| Compound | Symmetry | System | Method | Result |
|---|---|---|---|---|
| Ge5Si2C | Cmm2 | at 16 GPa | LDA | density of states N(E) averaged over approximately E<sub>F</sub> ± 0.2 eV 0.040 states/eV per atom |
| Pb<sub>4</sub>Bi<sub>2</sub>O | I4/mmm | - | r2SCAN | density of states N(E) averaged over approximately E<sub>F</sub> ± 0.2 eV 0.190 states/eV per atom |
| Ag<sub>2</sub>CuIn | Imm2 | - | WC | density of states N(E) averaged over approximately E<sub>F</sub> ± 0.2 eV 0.294 states/eV per atom; mean Fermi velocity ⟨v<sub>F</sub>⟩ 12.11 10⁵ m/s |
| PtNi<sub>2</sub> | Cmcm | - | PBEsol | density of states N(E) averaged over approximately E<sub>F</sub> ± 0.2 eV 1.488 states/eV per atom; DOS spin polarization near E<sub>F</sub> -63.96 %; maximum site-projected spin moment 0.739 μB |
| PdAl | P213 | - | MS-PBEl | density of states N(E) averaged over approximately E<sub>F</sub> ± 0.2 eV 0.262 states/eV per atom |
| RhAsTe | Pmn2<sub>1</sub> | - | PBEsol | density of states N(E) averaged over approximately E<sub>F</sub> ± 0.2 eV 0.131 states/eV per atom; VRH shear modulus G 67.61 GPa; VRH Young's modulus 173.1 GPa; ν<sub>VRH</sub> 0.280; polycrystalline longitudinal elastic wave velocity v<sub>l</sub> 5.134 km/s; isotropic aggregate V<sub>S</sub> 2.838 km/s |
| YRu<sub>2</sub>Ge<sub>2</sub> | I4/mmm | same cell size and shape as CaRu<sub>2</sub>Ge<sub>2</sub> | PBEsol | density of states N(E) averaged over approximately E<sub>F</sub> ± 0.2 eV 0.575 states/eV per atom; Drude plasma energy ħω_p averaged over directions 4.320 eV; intraband plasma energy for polarisation parallel to the basal plane 3.720 eV; ħω_p,c 5.319 eV; bulk resistivity × MFP, directional mean 13.33 10⁻¹⁶ Ω m²; ρ<sub>0λ</sub> within the basal plane 16.42 10⁻¹⁶ Ω m² |
| SrPtGe<sub>2</sub> | R-3m | - | PBEsol | density of states N(E) averaged over approximately E<sub>F</sub> ± 0.2 eV 0.305 states/eV per atom; mean Fermi velocity ⟨v<sub>F</sub>⟩ 7.106 10⁵ m/s; VRH shear modulus G 25.84 GPa; VRH Young's modulus 69.57 GPa; C<sub>11</sub> 152.3 GPa; C<sub>12</sub> 84.67 GPa |